First-principles data

formula  space group  case  functional  remark  result
ZrSn2S6  -  nanosheet  PBE  -  ionization energy 6.59 eV
MgCd2In2SiO8  Cm  -  PBE  doubtful: the cell and its end members may not have kept one structure  enthalpy of mixing ΔH_mix from the Cm end members Cd3In2SiO8 and Mg3In2SiO8 2.952 meV atom⁻¹
AlB2-type MgB2  P6/mmm  (11-20) surface, 6.2 Å film  PBE  -  average nearest-neighbor distance 1.898 angstrom; slab thickness between the outermost nuclei 4.829 angstrom; min. internuclear distance 1.581 angstrom
chalcopyrite CuGaTe2  I-42d  Se substituting for Te, 1 in 16  PBEsol+D3(BJ)  doubtful: it includes the strain energy of another functional's geometry  substitution energy E_sub -0.36 eV
GaAlP2 (11-20)  R3m  9.7 Å thick  PBE  -  ionization energy 5.54 eV
Pt2Ni6GeSi3  Pm  Ga substituting for Si (site 1 of 3), 1 in 6  PBEsol  -  unit-cell parameter a 5.292 angstrom; lattice parameter b 3.745 angstrom; unit cell dimension c 7.241 angstrom; average distance from the dopant site to its 10 nearest neighbors 2.563 angstrom; volumetric strain based on volume per atom 0.541 %
Ag5CuSn2  Pm  Au(Ag) (site 1 of 5), 1/20 substitution  PBEsol  -  N(E) within ~0.4 eV of E_F 0.270 states/eV per atom
LaAlNb2O8  Cm  -  PBE  -  ΔE_f -2.85 eV/atom
Mo3SSe4Te  Cm  -  PET-OMat-S+D3(BJ) (machine-learned potential)  -  min. optical phonon freq. at Γ (imag. as negative) 83.00 cm⁻¹
In6PAs5  P3m1  -  PBEsol0  -  theoretical largest eigenvalue gap in the neighborhood of the Fermi level 1.000 eV; theoretical occupied-unoccupied gap 1.000 eV
Zr3Sn3N8  R-3m  -  SCAN  -  m_h* (harmonic average over directions) 0.449 m0
Pt4S4TeSe3  -  nanosheet  PBEsol  -  unit-cell parameter a 7.290 angstrom; thickness t measured between outermost atomic centres 2.773 angstrom